Simulation summary

rock-salt ThN, (0 0 1) surface, 12.8 Å film by r²SCAN => mean NN distance 2.506 Å, film thickness t from the outermost nuclear positions 10.23 Å, minimum atomic pair distance r_min 2.427 Å
Ta3Nb3C2N4 (space group Cm) by PBEsol => mean density of states in a window of roughly ±0.4 eV centred on E_F 0.335 states/eV per atom
In2AlAs3 (space group I-4m2), (1 0 0) surface, 4.2 Å film by HSE06@PBE => ionization energy 5.53 eV
Au3Zn (space group P-6m2) by LDA => mean density of states in a window of roughly ±0.4 eV centred on E_F 0.286 states/eV per atom
Ti2GeSi3 (space group C2221), As(Ge), 1 in 4 by PBEsol => substitutional energy -0.29 eV
Pt2NiCu9 (space group P4/mmm) by SevenNet-0 (machine-learned potential) => VRH shear modulus G 48.36 GPa, Hill Young's modulus E_H 132.0 GPa, elastic constant C11 202.2 GPa, elastic constant C12 141.9 GPa, elastic constant C13 142.9 GPa, elastic constant C33 202.5 GPa
Li2ClBr (space group P4/mmm), neutral H interstitial, 32-atom cell by PBE+D3(BJ) => net μ_spin per cell 1 μB, largest single-site spin moment (m_max) 0.314 μB
NaLaHfSnO6 (space group I-4) by SCAN (remark: doubtful) => directionally averaged hole effective mass (harmonic mean) 1.749 m0
In2Te3 (space group R-3m), freestanding sheet, 1 layer by PBEsol+D3(BJ) => work function Φ 5.32 eV
Ni4GeSi3 (space group Pm) by WC => calculated E_gap 0.00 eV
Sn3GeO8 (space group Cmmm), neutral V(Sn) (site 2 of 2), 24-atom cell by AM05 => net μ_spin per cell 3.998 μB, largest single-site spin moment (m_max) 0.561 μB
Al5Ga3Te4Se4, neutral Ga-on-Se antisite (site 1 of 3) in a sheet, 32-atom cell by PBEsol => height difference Δz between the highest and lowest atoms 5.283 Å, average outward displacement of the defect's nearest neighbors 0.263 Å, largest host-atom relaxation distance 0.745 Å
WMoGeSi3 (space group P4mm), neutral Si(Ge), 24-atom cell by LDA => average outward displacement of the defect's nearest neighbors -0.020 Å, largest host-atom relaxation distance 0.025 Å
HfCoNiSi2 (space group I-4m2) by PBEsol => ΔE_f -0.81 eV atom⁻¹
La5YO9 (space group Cm), neutral V(O) (site 4 of 9), 45-atom cell, from the pure elements by r²SCAN => E_f 6.81 eV
HfTa2Mo2WC6 (space group Pm) by LDA (VWN) => mean density of states in a window of roughly ±0.4 eV centred on E_F 0.393 states/eV per atom